Calculated properties

When a wurtzite ZnO (10-10) slab model (space group P63mc, 6 cation layers, no substrate) (2×1 cell, with 1 × (O replaced by 2 F) on each face per 34 Å² cell) is calculated with r2SCAN+rVV10 (remark: not checked against measurements), the surface stress σs parallel to the 6.46 Å side of the cell (+ tensile, − compressive) is 1.13 N/m, the in-plane surface stress normal to the 6.46 Å lattice vector (positive = tensile) is -0.01 N/m and the absolute off-diagonal component of the surface stress tensor, with one axis along the 6.46 Å cell edge is 0.03 N/m.